With PET-OMat-S (machine-learned potential), we obtain for a (10-10) slab of AlVC2 (P63mc) (8.6-Å-thick slab) a specific surface energy of 1.66 J/m².
With PBE+D3(BJ), we obtain for bromine replacing sulfur (site 5 of 7) in ordered MoS1.75Se0.25 (P3m1) (dopant: Br, 14.3%) a calculated ε(lowest unoccupied) − ε(highest occupied) of 0.000 eV.
Calculations on a (11-20) slab of HfMoN2 (P-6m2) (4.5-Å-thick slab) with GGA-PBEsol yield a work function of 3.74 eV.
With r²SCAN, we obtain for a neutral vacancy on the nitrogen sublattice in ordered Zr0.5Ti0.5N (R-3m) (supercell of 28 atoms) an average outward displacement of the defect's nearest neighbors of 0.077 Å and a largest atomic shift in the host crystal of 0.116 Å.
Calculations on a (11-20) slab of AlBN2 (P3m1) (8.6-Å-thick slab) with LDA yield an electron affinity (EA) of 2.75 eV.
With GGA-PBE, we obtain for a (010) slab of orthorhombic Co2Si (5.6-Å-thick slab) a total magnetic moment per atom of 0.57 μB/atom.
Calculations on a 2D form of In2GaTe4 (P3m1) (1L) with PBE+D3(BJ) yield an energy of cleavage of 0.36 J/m².
With MACE-MPA-0 (machine-learned potential), we obtain for a (001) slab of FeSi-type RuSi (11.8-Å-thick slab) a specific surface energy of 2.04 J/m².
With LDA, we obtain for ordered W0.5Mo0.5Si2 (C2/m) a ΔHf of -0.51 eV per atom.
With r²SCAN, we obtain for a (001) slab of ZrGeO4 (I41/a) (5.3-Å-thick slab) an electron affinity (EA) of 3.41 eV.
With revPBE+D3, we obtain for Zn substituting for Ga (site 1 of 4) in Ga4Al4As3Sb5 (P1) (1 in 8) (remark: doubtful: it includes the strain energy of another functional's geometry) an energy of substitution of 0.57 eV.
With LDA, we obtain for the (0001) surface of K3Sb (P63/mmc) (21.4 Å film) (remark: doubtful: it includes the strain energy of another functional's geometry) a specific surface energy of 0.24 J/m².